{"compound": "pristine Mo(110)", "system": "surface Mo atom (bonded to H and 10 Mo, and to C of the adsorbate; level with the adsorbate-free surface's top heavy atom) beside intact adsorbed butanal, at a coverage of 0.89/nm²", "method": "r2SCAN on r2SCAN+rVV10 geometries", "Q_Bader of Mo (ground state) [e]": 0.13, "Bader charge of Mo with the core hole (hole charge included) [e]": -0.31}